Calculated properties

Ba₃N (P6₃/mcm), point defect Y(Ba), 1 of 18 replaced / PET-OMAD-S (machine-learned potential) / ΔE_sub -0.6 eV
Mg3Cd3Zn6Se8S4 (Cm) / PET-MAD-S 1.6 (machine-learned potential) / bulk elastic modulus 57 GPa
LiAg₂Cd(110) (Fm-3m), 6.9-Å-thick slab / PBEsol+D3(BJ) (remark: doubtful) / DOS within ~0.2 eV of EF 0.378 states/eV per atom
Pt₂CuIn (P4/mmm), point defect Sn(In), 25% Sn doping / WC / DOS within ~0.4 eV of EF 0.266 states/eV per atom
BaMn₂P₂(101) (I4/mmm), 7.2-Å-thick slab / PBEsol / γ_surf 1.4 J m⁻²
Mo₂CoS₄(100) (C2/m), 16.9-Å-thick slab / PBEsol / DOS within ~0.2 eV of EF 0.603 states/eV per atom
Ba₆SiGeO₁₀ (I-42m) / PBE (remark: doubtful) / reciprocal of the direction-averaged inverse hole effective mass 1.189 m_e
TiTa2NbC4 (P-1) / r2SCAN / DOS within ~0.4 eV of EF 0.310 states/eV per atom